formula  symmetry  theory  remark  result
Ca2CdC3N6  C2/m  MACE-MPA-0 (machine-learned potential)  -  Hill-averaged shear modulus G$_{H}$ 23.31 GPa; VRH Young's modulus 63.40 GPa; Γ-point frequency of the computational cell's topmost phonon branch 2055 1/cm; CaCN$_{2}$–CdCN$_{2}$ mixing energy (R-3m endmembers as reference) -3.826 meV atom⁻¹; isotropic Poisson ratio (VRH) 0.360; longitudinal sound speed in the polycrystalline material 5.987 km s⁻¹
ordered Sn$_{0.5}$Ge$_{0.5}$O  P4mm, #99  rVV10  -  Hill-averaged shear modulus G$_{H}$ 20.13 GPa; VRH Young's modulus 52.19 GPa; SnO–GeO mixing energy (P4/nmm endmembers as reference) 13.50 meV atom⁻¹; isotropic Poisson ratio (VRH) 0.296
ordered Si$_{0.875}$Ge$_{0.125}$  P-43m, #215  GFN1-xTB (tight binding)  -  Hill-averaged shear modulus G$_{H}$ 44.88 GPa; VRH Young's modulus 113.9 GPa; enthalpy of mixing ΔH$_{mix}$ with respect to pure Fd-3m silicon and Fd-3m germanium -53.80 meV atom⁻¹; isotropic Poisson ratio (VRH) 0.269; empirical-model Hv 6.777 GPa; longitudinal sound speed in the polycrystalline material 7.522 km s⁻¹
Zn3CdSe4  P-43m  PBEsol  -  Hill-averaged shear modulus G$_{H}$ 19.93 GPa; VRH Young's modulus 54.53 GPa; C$_{11}$ 85.66 GPa; C$_{12}$ 60.73 GPa; C$_{44}$ 27.29 GPa; isotropic Poisson ratio (VRH) 0.368
ordered Bi$_{2}$S$_{1.5}$Te$_{1.5}$  C2/m, #12  PET-MAD-S 1.6+D3(BJ) (machine-learned potential)  -  Hill-averaged shear modulus G$_{H}$ 18.00 GPa; VRH Young's modulus 45.50 GPa
Cs2PtCl3Br3  R3m  PBE  -  Hill-averaged shear modulus G$_{H}$ 4.61 GPa; VRH Young's modulus 11.66 GPa; C$_{11}$ 14.82 GPa; C$_{12}$ 5.26 GPa; C$_{13}$ 4.80 GPa; C$_{33}$ 15.14 GPa
W2MoSi6  Fmmm  MACE-MPA-0 (machine-learned potential)  -  Hill-averaged shear modulus G$_{H}$ 192.5 GPa; VRH Young's modulus 472.3 GPa
SnSi$_{2}$  Cm, #8  PET-OMAD-S (machine-learned potential)  -  Hill-averaged shear modulus G$_{H}$ 32.33 GPa; VRH Young's modulus 83.30 GPa; isotropic Poisson ratio (VRH) 0.288; empirical-model Hv 4.882 GPa; longitudinal sound speed in the polycrystalline material 5.228 km s⁻¹; aggregate shear-wave velocity V$_{S}$ 2.852 km s⁻¹
Hg4ZnSeTe4  R3m  Stillinger-Weber (force field)  -  Hill-averaged shear modulus G$_{H}$ 16.14 GPa; VRH Young's modulus 43.38 GPa; C$_{11}$ 72.24 GPa; C$_{12}$ 36.52 GPa; C$_{13}$ 32.67 GPa; C$_{33}$ 69.77 GPa
Ru3Cu4Al3  Pm  PET-MAD-S 1.6 (machine-learned potential)  -  Hill-averaged shear modulus G$_{H}$ 39.56 GPa; VRH Young's modulus 110.3 GPa; isotropic Poisson ratio (VRH) 0.394
Cd10Hg2SeSTe10  P1  SevenNet-0 (machine-learned potential)  -  Hill-averaged shear modulus G$_{H}$ 9.77 GPa; VRH Young's modulus 26.86 GPa; Γ-point frequency of the computational cell's topmost phonon branch 212.7 1/cm; Cd$_{5}$HgSeTe$_{5}$–Cd$_{5}$HgSTe$_{5}$ mixing energy (Cm endmembers as reference) -0.356 meV atom⁻¹
PtPdSc$_{2}$Sb$_{2}$  P-4m2, #115  PBEsol  -  Hill-averaged shear modulus G$_{H}$ 54.85 GPa; VRH Young's modulus 142.4 GPa; ScPdSb–ScPtSb mixing energy (F-43m endmembers as reference) 1.755 meV atom⁻¹; isotropic Poisson ratio (VRH) 0.298; longitudinal sound speed in the polycrystalline material 4.760 km s⁻¹; aggregate shear-wave velocity V$_{S}$ 2.552 km s⁻¹
ordered In$_{0.75}$Ga$_{0.25}$Sb  P-43m, #215  PBEsol  doubtful  Hill-averaged shear modulus G$_{H}$ 19.07 GPa; VRH Young's modulus 50.09 GPa; C$_{11}$ 62.80 GPa; C$_{12}$ 35.61 GPa; C$_{44}$ 23.93 GPa; Γ-point frequency of the computational cell's topmost phonon branch 189.1 1/cm
PtSnS$_{4}$  P2/m, #10  PET-OMat-S+D3(BJ) (machine-learned potential)  -  Hill-averaged shear modulus G$_{H}$ 31.34 GPa; VRH Young's modulus 77.17 GPa; isotropic Poisson ratio (VRH) 0.231
LaRbCl$_{4}$  R-3m, #166  PBE  -  Hill-averaged shear modulus G$_{H}$ 9.66 GPa; VRH Young's modulus 25.19 GPa; C$_{11}$ 37.47 GPa; C$_{12}$ 20.04 GPa; C$_{13}$ 13.91 GPa
Al$_{3}$CuNi  P3m1, #156  SevenNet-l3i5 (machine-learned potential)  -  Hill-averaged shear modulus G$_{H}$ 47.58 GPa; VRH Young's modulus 126.8 GPa; C$_{11}$ 191.5 GPa; C$_{12}$ 101.0 GPa; C$_{13}$ 80.18 GPa; C$_{33}$ 232.3 GPa
ordered In$_{0.5}$Ga$_{0.5}$Te$_{0.5}$Se$_{0.5}$  P2/m, #10  SevenNet-l3i5 (machine-learned potential)  -  Hill-averaged shear modulus G$_{H}$ 16.98 GPa; VRH Young's modulus 43.54 GPa; Γ-point frequency of the computational cell's topmost phonon branch 137.5 1/cm; isotropic Poisson ratio (VRH) 0.282; longitudinal sound speed in the polycrystalline material 3.053 km s⁻¹; aggregate shear-wave velocity V$_{S}$ 1.682 km s⁻¹
NbAsO$_{5}$  P4/nmm, #129  PBE  -  Hill-averaged shear modulus G$_{H}$ 45.16 GPa; VRH Young's modulus 113.6 GPa; C$_{11}$ 227.0 GPa; C$_{12}$ 54.40 GPa; C$_{13}$ 47.78 GPa; C$_{33}$ 69.17 GPa
VHfO$_{4}$  P-42$_{1}$m, #113  MACE-MPA-0 (machine-learned potential)  -  Hill-averaged shear modulus G$_{H}$ 90.22 GPa; VRH Young's modulus 236.1 GPa; C$_{11}$ 261.5 GPa; C$_{12}$ 178.8 GPa; C$_{13}$ 151.5 GPa; C$_{33}$ 375.1 GPa
SnSi$_{5}$Ge$_{3}$C$_{3}$  Cm, #8  PET-OMat-S (machine-learned potential)  -  Hill-averaged shear modulus G$_{H}$ 68.79 GPa; VRH Young's modulus 169.4 GPa; Γ-point frequency of the computational cell's topmost phonon branch 781.0 1/cm; SnSi$_{5}$Ge$_{6}$–SnSi$_{5}$C$_{6}$ mixing energy (Cm endmembers as reference) 284.0 meV atom⁻¹; isotropic Poisson ratio (VRH) 0.231; empirical-model Hv 10.39 GPa
rock-salt InSe  Fm-3m  MACE-MPA-0 (machine-learned potential)  -  Hill-averaged shear modulus G$_{H}$ 16.20 GPa; VRH Young's modulus 42.03 GPa; C$_{11}$ 69.11 GPa; C$_{12}$ 17.19 GPa; C$_{44}$ 11.70 GPa; isotropic Poisson ratio (VRH) 0.297
TaMoW2CN3  P3m1  PET-OMat-S (machine-learned potential)  -  Hill-averaged shear modulus G$_{H}$ 219.7 GPa; VRH Young's modulus 544.2 GPa; C$_{11}$ 618.5 GPa; C$_{12}$ 220.0 GPa; C$_{13}$ 181.1 GPa; C$_{33}$ 727.0 GPa
FeNiGe2  Pmn21  PBEsol  doubtful  Hill-averaged shear modulus G$_{H}$ 92.34 GPa; VRH Young's modulus 236.0 GPa; isotropic Poisson ratio (VRH) 0.278; longitudinal sound speed in the polycrystalline material 5.967 km s⁻¹; aggregate shear-wave velocity V$_{S}$ 3.310 km s⁻¹; Debye temperature (elastic) 469.3 K
SiGe2C5  I-42m  GFN1-xTB (tight binding)  -  Hill-averaged shear modulus G$_{H}$ 153.3 GPa; VRH Young's modulus 376.4 GPa; Si$_{3}$Ge–GeC$_{3}$ mixing energy (P-4m2 endmembers as reference) -189.8 meV atom⁻¹
Sn$_{2}$GeSe$_{6}$  R-3, #148  PET-OMAD-S+D3(BJ) (machine-learned potential)  -  Hill-averaged shear modulus G$_{H}$ 18.77 GPa; VRH Young's modulus 50.06 GPa; C$_{11}$ 112.0 GPa; C$_{12}$ 44.14 GPa; C$_{13}$ 39.97 GPa; C$_{33}$ 43.41 GPa
PtNiPd$_{6}$Ge$_{4}$Si$_{4}$  Cm, #8  MACE-MPA-0 (machine-learned potential)  -  Hill-averaged shear modulus G$_{H}$ 50.96 GPa; VRH Young's modulus 135.2 GPa; Γ-point frequency of the computational cell's topmost phonon branch 326.3 1/cm; Pd$_{3}$NiGe$_{2}$Si$_{2}$–Pd$_{3}$PtGe$_{2}$Si$_{2}$ mixing energy (Pm endmembers as reference) -0.030 meV atom⁻¹; isotropic Poisson ratio (VRH) 0.327; longitudinal sound speed in the polycrystalline material 4.747 km s⁻¹
AgLiNa$_{3}$Cl$_{3}$Br$_{2}$  Imm2, #44  PBEsol  -  Hill-averaged shear modulus G$_{H}$ 13.48 GPa; VRH Young's modulus 35.06 GPa; Γ-point frequency of the computational cell's topmost phonon branch 243.8 1/cm; Na$_{4}$AgCl$_{3}$Br$_{2}$–Li$_{4}$AgCl$_{3}$Br$_{2}$ mixing energy (Immm endmembers as reference) 8.731 meV atom⁻¹; isotropic Poisson ratio (VRH) 0.300; longitudinal sound speed in the polycrystalline material 3.720 km s⁻¹
AlGa$_{2}$In$_{3}$N$_{6}$  Cm, #8  GFN1-xTB (tight binding)  -  Hill-averaged shear modulus G$_{H}$ 37.63 GPa; VRH Young's modulus 98.71 GPa; Γ-point frequency of the computational cell's topmost phonon branch 508.1 1/cm; Ga$_{5}$AlN$_{6}$–In$_{5}$AlN$_{6}$ mixing energy (P31m endmembers as reference) -61.92 meV atom⁻¹; isotropic Poisson ratio (VRH) 0.311; empirical-model Hv 5.682 GPa
ordered CdInAl$_{0.5}$Ga$_{0.5}$O$_{4}$  R3m, #160  PBEsol  -  Hill-averaged shear modulus G$_{H}$ 37.64 GPa; VRH Young's modulus 104.7 GPa; C$_{11}$ 212.4 GPa; C$_{12}$ 121.9 GPa; C$_{13}$ 124.8 GPa; C$_{33}$ 272.8 GPa
HgMg$_{5}$SSe$_{5}$  Cm, #8  MACE-MPA-0 (machine-learned potential)  -  Hill-averaged shear modulus G$_{H}$ 16.38 GPa; VRH Young's modulus 43.86 GPa; Γ-point frequency of the computational cell's topmost phonon branch 308.5 1/cm
BiPd$_{6}$Sb$_{3}$Se$_{4}$  Cm, #8  PET-OMAD-S (machine-learned potential)  -  Hill-averaged shear modulus G$_{H}$ 16.30 GPa; VRH Young's modulus 45.36 GPa; Γ-point frequency of the computational cell's topmost phonon branch 233.1 1/cm; Pd$_{3}$Bi$_{2}$Se$_{2}$–Pd$_{3}$Sb$_{2}$Se$_{2}$ mixing energy (C2/m endmembers as reference) -9.143 meV atom⁻¹; isotropic Poisson ratio (VRH) 0.392; longitudinal sound speed in the polycrystalline material 3.211 km s⁻¹
ordered FeGe$_{0.5}$Si$_{0.5}$  P2$_{1}$, #4  MACE-MPA-0 (machine-learned potential)  -  Hill-averaged shear modulus G$_{H}$ 103.4 GPa; VRH Young's modulus 253.8 GPa; isotropic Poisson ratio (VRH) 0.227; longitudinal sound speed in the polycrystalline material 6.240 km s⁻¹; aggregate shear-wave velocity V$_{S}$ 3.708 km s⁻¹; Debye temperature (elastic) 538.1 K